[RPBE//rev-vdW-DF2] the reaction NH2N* → NH2* + N* on Ru(10-15): energy barrier for the surface reaction from the adsorbed initial state = 0.23 eV